1. Cs2CaCl4 (space group I4/mmm, no. 139): r²SCAN magnetic moment per atom 0.00 μ_B/atom
2. Pt6Ga2Al7 (space group R-3, no. 148): r²SCAN calculated VBM–CBM gap 0.00 eV
3. Sr2N3 (space group P1, no. 1): r²SCAN maximum local moment m_max 0.28 μB, magnetization 0.00 T, energy of the lowest non-ferromagnetic order relative to the ferromagnetic state -12 meV per magnetic atom
4. La2AuN2Br (space group Cmmm, no. 65): r²SCAN magnetic moment per atom 0.00 μ_B/atom
5. Sr2Cu2O5 (space group P4/mmm, no. 123): GGA-PBEsol maximum local moment m_max 0.15 μB, magnetization 0.06 T, spin polarization ratio at the Fermi energy (absolute value) 33 %, energy of the lowest non-ferromagnetic order relative to the ferromagnetic state 5 meV per magnetic atom
6. NaAgFe2O4 (space group P21, no. 4): r²SCAN+U ΔEf -1.44 eV atom⁻¹
7. FeNiGe (space group P-62m, no. 189): r²SCAN K0 156 GPa
8. weberite (Na2MgAlF7): HSE calculated smallest valence-to-conduction band separation at the same k-point 9.28 eV
9. K2Ce(PO4)2 (space group I41/amd, no. 141): r²SCAN mass per unit volume 3.25 g/cm^3, E_hull (compound itself excluded from the hull) 26 meV per atom, cohesive energy 5.49 eV atom⁻¹
10. YInTe2 (space group R-3m, no. 166): GGA-PBE mass per unit volume 5.55 g/cm^3, E_hull (compound itself excluded from the hull) -7 meV per atom, cohesive energy 3.83 eV atom⁻¹
11. Rb3Co2O5 (space group Cmc21, no. 36): r²SCAN+U ΔEf -1.38 eV atom⁻¹
12. Zn4Ni2GeO8 (space group I4/mmm, no. 139): GGA-PBEsol mass per unit volume 6.47 g/cm^3